Simulation summary

LC-ωPBE-D3(BJ)/SMD//B3LYP-D4 gives the aqueous oxidation of the Si-Si bond of SiF2-Si on an edge of a ten-atom cage cut from silicon and capped with H, as on a (100) face (a cluster model of silicon) by HO2⁻ (3 further explicit waters, etchant at 1 mol/L, multistep oxidation) (remark: this method missed its lab check; the change with temperature is unreliable; rough, as its top isn't a saddle) a log10 of the Eyring rate per bond in s⁻¹ (80 °C, 1 mol/L of etchant) of 6.5.
LC-ωPBE-D3(BJ)/SMD//B3LYP-D4 gives the aqueous cleavage of the Ge-Si bond of Ge(OSiH3)3-SiH3 (a cluster model of SiGe under its native oxide) by water (pure water, 3 explicit water molecules added, direct reaction, no adduct formed) (remark: this method missed its lab check; the change with temperature is unreliable; ωB97M-V's barriers for Ge and SiGe are far above those from measured etch rates) a log10 of the Eyring rate per bond in s⁻¹ (80 °C, in pure water) of -16.3 and a log10 of the Eyring rate per bond in s⁻¹ (160 °C, in pure water) of -12.5.